Computed values

When As3AlN3Sb (space group Cm) is calculated with r2SCAN, the mean As-site bond distance (CN = 3) is 2.259 Å.